With r²SCAN+rVV10, we obtain for Xe(100) grown on FeBO3(10-11) a work of separation of 0.19 J/m², a shortest distance across of 3.14 Å and an interface dipole of -0.40 eV.

With r²SCAN+rVV10 with HSE06 band edges, we obtain for a film of As2Te3(001) on AgInTe2(110) a valence offset (film less substrate) of 0.24 eV and a conduction offset (film less substrate) of 0.10 eV.

Calculations on a crystalline Zr3HfN4 gate on HfSiO4, interfacial oxygen 7 nm⁻² with r²SCAN (remark: a learned potential made the glass) yield a work function of the parted electrode of 4.326 eV.

With dielectric-dependent PBE0, we obtain for the Sc0.7Ge0.3O1.65/GaN interface (remark: a learned potential made the glass) a calculated insulator gap of 5.982 eV.

Calculations on the GaSb–In0.9375Ga0.0625As0.8125P0.1875 heterointerface on GaSb(110) with HSE06 + spin-orbit coupling yield an electron barrier from the first layer into the second of -0.908 eV, a hole barrier from the first layer into the second of 0.628 eV, a calculated first layer's gap of 0.593 eV and a calculated second layer's gap of 0.313 eV.

With r²SCAN with HSE06 band edges, we obtain for VCoSi/SiGe(001) (remark: this method failed its lab check) an electron barrier of 0.71 eV and a hole barrier of 0.33 eV.

Calculations on the Sc0.6Ga0.4O1.5/4H-SiC interface with r²SCAN with hybrid band edges (remark: a learned potential made the glass; this method failed a lab check: barrier for electrons) yield an electron barrier of 0.122 eV.

Calculations on TaB(010)/AgGaSe2(110) with r²SCAN+rVV10 with HSE06 band edges (remark: this method failed a lab check: a barrier's change between two metals on one substrate) yield an electron barrier of 0.37 eV and a hole barrier of 1.02 eV.